DFT results

CdGeP2 chalcopyrite by HSE06 + SOC => intrinsic electron or hole concentration at 900 K 5.8e+14 cm⁻³
monoclinic Ta2PdSe2S4 [C2/m], electrons in the conduction band by r2SCAN + SOC (remark: The undoped crystal's own electrons and holes change the coefficient by 10 μV/K or more up to 10²¹ per cm³ at 300 K, up to 10²¹ at 600 K and up to 10²¹ at 900 K, and the second set's often at heavier doping and lower temperature too. Those values hang on the overlap, and on giving electrons and holes the same relaxation time. r2SCAN can close a real gap. HSE06 gives these bands no gap) => Seebeck coefficient at 900 K and a carrier concentration of 1e+18 cm⁻³ -21 μV/K, Seebeck coefficient at 900 K and a carrier concentration of 1e+19 cm⁻³ -21 μV/K, Seebeck coefficient at 900 K and a carrier concentration of 1e+20 cm⁻³ -21 μV/K, Seebeck coefficient at 900 K and a carrier concentration of 1e+21 cm⁻³ -17 μV/K
monoclinic BaAs3 [C2/m] by r2SCAN + SOC (remark: The undoped crystal's own electrons and holes change the coefficient by 10 μV/K or more up to 10²⁰ per cm³ at 300 K, up to 10²⁰ at 600 K and up to 10²⁰ at 900 K, and the second set's often at heavier doping and lower temperature too. Those values, of which some even have their sign reversed, hang on the overlap, and on giving electrons and holes the same relaxation time. r2SCAN can close a real gap) => S (undoped, highest-σ direction, 300 K) 12 μV/K, S (undoped, highest-σ direction, 600 K) 7 μV/K, S (undoped, highest-σ direction, 900 K) -7 μV/K, intrinsic Seebeck coefficient along the second most conductive axis at 300 K 16 μV/K, intrinsic Seebeck coefficient along the second most conductive axis at 600 K 23 μV/K, intrinsic Seebeck coefficient along the second most conductive axis at 900 K 30 μV/K
antifluorite Mg2Sn [Fm-3m], holes by HSE06 + SOC => peak relaxation-time-normalized power factor at 300 K 6.6 ×10¹⁰ W/(m K² s), peak relaxation-time-normalized power factor at 600 K 24 ×10¹⁰ W/(m K² s), peak relaxation-time-normalized power factor at 900 K 50 ×10¹⁰ W/(m K² s)
monoclinic Nb2O2(Se2O5)(SeO3)2 [Pc] by r2SCAN meta-GGA (remark: signs depend on the cell's orientation) => r51 -0.39 pm/V, r11 -0.37 pm/V, r31 -0.24 pm/V, r13 -0.22 pm/V
In(SeO3)F [P-1] by r2SCAN meta-GGA => average on-site force constant of In 272 N/m, average on-site force constant of Se 549 N/m, average on-site force constant of O 240 N/m, average on-site force constant of F 103 N/m
orthorhombic La2MgZnS5 [Cmc21] by r2SCAN meta-GGA => spontaneous polarization Ps 32.1 μC/cm2, ferroelectric switching barrier (upper bound) 67.3 meV/atom, upper limit on the depth of the polar energy well 67.3 meV/atom, upper limit on the intrinsic ferroelectric switching field Esw 39.7 MV/cm, excess energy of the non-polar reference phase over the polar crystal 67.3 meV/atom
monoclinic BaTi2O5 [C2] by r2SCAN meta-GGA (remark: signs depend on the cell's orientation) => nonlinear optical coefficient d22 9.87 pm/V, nonlinear optical coefficient d16 2.89 pm/V, nonlinear optical coefficient d23 2.44 pm/V, nonlinear optical coefficient d14 0.17 pm/V